Simulation summary

Sb2Se3, atomically thin sheet by LDA → ionization potential 5.19 eV